Q: What does r2SCAN give for a neutral vacancy on the rhodium sublattice in RhRu5 (R32) (24-atom cell)?
A: The density of states within about 0.4 eV of the Fermi level is 0.924 states/eV per atom.

Q: What does PBEsol give for IrCo3Ni2 (P3m1) (remark: without LO-TO splitting)?
A: The top optical phonon is 309 cm-1.

Q: What does HSE06 give for Au6GeBi2 (P-3m1)?
A: The density of states within about 0.2 eV of the Fermi level is 0.249 states/eV per atom.

Q: What does r²SCAN+SOC give for the (11-20) surface of BaAgBi (P-6m2) (9.7 Å film)?
A: The theoretical smallest direct gap is 0.242 eV.